First-principles data

## YAg2GaAl in P4/nmm
EV93 results
density of electronic states g(E) within roughly 0.2 eV on either side of the Fermi level: 0.537 states/eV per atom

## Y4CuZn2Ga in #166, (11-20)-oriented surface, 9.9 Å film
HSE06 hybrid DFT results
density of electronic states g(E) within roughly 0.2 eV on either side of the Fermi level: 0.798 states/eV per atom

## Ni6Ge2Si in #189, (10-10)-oriented surface, 16.7 Å film
optPBE-vdW results
density of electronic states g(E) within roughly 0.2 eV on either side of the Fermi level: 0.455 states/eV per atom

## Y2ZnIn, (110) slab, about 8 Å thick
DFT-LDA results
remark: doubtful
density of electronic states g(E) within roughly 0.2 eV on either side of the Fermi level: 0.881 states/eV per atom

## La4GeSb in P21/m, (100) surface, 12.2 Å film
r2SCAN meta-GGA results
density of electronic states g(E) within roughly 0.2 eV on either side of the Fermi level: 0.823 states/eV per atom

## LaZnAs2, (100) slab, about 8 Å thick (on the ordered crystal's own axes), with Ag for the outermost Zn
mBEEF results
density of electronic states g(E) within roughly 0.2 eV on either side of the Fermi level: 0.510 states/eV per atom

## MgZrRh in Pnma, (001) surface, 8.2 Å film
r2SCAN+rVV10 results
density of electronic states g(E) within roughly 0.2 eV on either side of the Fermi level: 0.736 states/eV per atom

## LaZnAsN in P63mc, (11-20) surface, 10.0 Å film
HSE06 hybrid DFT results
density of electronic states g(E) within roughly 0.2 eV on either side of the Fermi level: 0.513 states/eV per atom

## Ta6CrRu in I4/mmm
MS-PBEl results
density of electronic states g(E) within roughly 0.2 eV on either side of the Fermi level: 0.627 states/eV per atom

## SrAuGa2Sn in #44, (100)-oriented surface, 8.7 Å film
r2SCAN meta-GGA results
remark: doubtful
density of electronic states g(E) within roughly 0.2 eV on either side of the Fermi level: 0.487 states/eV per atom

## Nb2Ru, (001) slab, about 10 Å thick, with Ta for the outermost Nb
HISS results
density of electronic states g(E) within roughly 0.2 eV on either side of the Fermi level: 1.131 states/eV per atom

## Ba3LaO4 in C2/m, (010) surface, 5.7 Å film
DFT (PBEsol) results
density of electronic states g(E) within roughly 0.2 eV on either side of the Fermi level: 0.288 states/eV per atom

## IrB in #129
OFR2 results
density of electronic states g(E) within roughly 0.2 eV on either side of the Fermi level: 0.327 states/eV per atom
average electron speed at the Fermi level: 5.267 10⁵ m/s

## Pd4Ag in Immm, (001) surface, 13.8 Å film
r2SCAN meta-GGA results
density of electronic states g(E) within roughly 0.2 eV on either side of the Fermi level: 1.658 states/eV per atom

## Rh8Ni in #139, (110)-oriented surface, 22.5 Å film
HSE06 hybrid DFT results
density of electronic states g(E) within roughly 0.2 eV on either side of the Fermi level: 1.069 states/eV per atom

## CuTiGe in #186, (11-20)-oriented surface, 6.1 Å film
WC results
density of electronic states g(E) within roughly 0.2 eV on either side of the Fermi level: 0.795 states/eV per atom

## IrGe in #62, (110)-oriented surface, 7.5 Å film
DFT (PBEsol) results
density of electronic states g(E) within roughly 0.2 eV on either side of the Fermi level: 0.552 states/eV per atom

## ZrCoC in #189, (10-10)-oriented surface, 5.1 Å film
HSE12s results
density of electronic states g(E) within roughly 0.2 eV on either side of the Fermi level: 0.296 states/eV per atom
maximum spin magnetic moment on a single atom: 2.319 μ_B

## BaFeSi3 in I4mm, (100) surface, 8.5 Å film
HSE06 hybrid DFT results
density of electronic states g(E) within roughly 0.2 eV on either side of the Fermi level: 0.199 states/eV per atom
spin polarization near the Fermi level: 21.28 %
maximum spin magnetic moment on a single atom: 2.788 μ_B

## CrMnSe4 in P2/m, sheet, 1 layer
r2SCAN meta-GGA results
density of electronic states g(E) within roughly 0.2 eV on either side of the Fermi level: 0.305 states/eV per atom
spin polarization near the Fermi level: 62.35 %
maximum spin magnetic moment on a single atom: 3.281 μ_B

## Zr3RuFe2 in #123
DFT (PBEsol) results
density of electronic states g(E) within roughly 0.2 eV on either side of the Fermi level: 0.493 states/eV per atom
spin polarization near the Fermi level: 32.18 %
Hill-averaged shear modulus GH: 67.40 GPa
isotropic Young's modulus in the Voigt–Reuss–Hill (VRH) scheme: 179.7 GPa
elastic constant C11: 308.3 GPa
elastic constant C12: 115.9 GPa

## V3AsN in Cmcm, (110) surface, 8.8 Å film
DFT (PBEsol) results
density of electronic states g(E) within roughly 0.2 eV on either side of the Fermi level: 0.883 states/eV per atom

## Co2WSi2 in I4/mmm, (100) surface, 7.0 Å film
HSE06 hybrid DFT results
density of electronic states g(E) within roughly 0.2 eV on either side of the Fermi level: 0.428 states/eV per atom

## CePtIn in #189, (10-10)-oriented surface, 6.5 Å film
HSE06 hybrid DFT results
density of electronic states g(E) within roughly 0.2 eV on either side of the Fermi level: 0.865 states/eV per atom

## TiSe2 in R-3m, sheet, 2 layers
LDA (VWN) results
density of electronic states g(E) within roughly 0.2 eV on either side of the Fermi level: 0.305 states/eV per atom

## Ti2Mo in #139, (001)-oriented surface, 18.9 Å film
DFT (PBEsol) results
density of electronic states g(E) within roughly 0.2 eV on either side of the Fermi level: 1.615 states/eV per atom

## TiV2Mo, (110) slab, about 9 Å thick, with Hf for the outermost Ti
DFT (PBEsol) results
density of electronic states g(E) within roughly 0.2 eV on either side of the Fermi level: 1.477 states/eV per atom

## Ti3Pd4In2 in #164, (10-10)-oriented surface, 15.4 Å film
WC results
density of electronic states g(E) within roughly 0.2 eV on either side of the Fermi level: 0.851 states/eV per atom
spin polarization near the Fermi level: 12.33 %
maximum spin magnetic moment on a single atom: 0.830 μ_B

## Sr2Bi3 in Pnna, (001) surface, 9.9 Å film
r2SCAN meta-GGA results
density of electronic states g(E) within roughly 0.2 eV on either side of the Fermi level: 0.434 states/eV per atom

## BaAgSi in P63/mmc, (11-20) surface, 10.9 Å film
MS0 results
density of electronic states g(E) within roughly 0.2 eV on either side of the Fermi level: 0.766 states/eV per atom

## TiIrAu, (100) slab, about 13 Å thick (on the ordered crystal's own axes), with Ag for the outermost Au
HSE06 hybrid DFT results
density of electronic states g(E) within roughly 0.2 eV on either side of the Fermi level: 0.444 states/eV per atom

## Ag8Al in #139, (100)-oriented surface, 17.1 Å film
HISS results
remark: doubtful
density of electronic states g(E) within roughly 0.2 eV on either side of the Fermi level: 0.221 states/eV per atom